Computed values

Within DFT (r2SCAN), B in place of Si at the MoSi2(110) (tetragonal) / TiN(111) (Ti-terminated) coincidence interface (area per solute 0.71 nm², supercell with 4:9 surface cells, rotation angle 0.1°, in-plane strains in TiN of 0.9% and 0.6%) (remark: not checked against measurements; an idealized interface, with no sites tried inside the TiN; the conductor would break within itself first) is found to have a free-surface segregation energy from a substitutional site in bulk MoSi2 (negative if bound), solute on the MoSi2 fracture surface of -0.32 eV.
Within DFT (r2SCAN), Si substituting for Mo at the coincidence interface of tetragonal MoSi2(110) with bcc Ta(110) (one antisite atom per 1.06 nm², matched at 3:7 surface cells, rotated by 24.7°, Ta strained by 1.4% and -3.1%) (remark: not checked against measurements; an idealized interface, with no sites tried inside the Ta; the conductor would break within itself first) is found to have a ΔE_seg^s, bulk MoSi2 substitutional site → MoSi2 fracture surface, antisite atom (negative if segregation is favored) of -4.46 eV.